First-principles data

Y2ZrAg3 (P-3m1, #164)
functional: BLYP
density of electronic states g(E) within roughly 0.2 eV on either side of the Fermi level: 1.272 states/eV per atom

W2Ti2Si3Ge (Pm, #6)
functional: r2SCAN
electron-phonon coupling constant λ: 0.438
electron mean free path at 300 K: 5.729 nm

CaMgSi (F-43m)
functional: PET-MAD-S 1.6+D3(BJ) (machine-learned potential)
minimum optical phonon frequency ω_min at the Γ point (imaginary modes negative): 233.5 cm⁻¹
isotropic average of the lattice thermal conductivity tensor at 300 K: 6.622 W/(m·K)
isotropic average of the lattice thermal conductivity tensor at 300 K in the absence of isotopic disorder: 6.752 W/(m·K)

Hf2TaSe3Te3 (P3m1, #156), -3% isotropic strain within the (0001) plane
functional: r2SCAN+D3(BJ)
minimum optical phonon frequency ω_min at the Γ point (imaginary modes negative): 18.28 cm⁻¹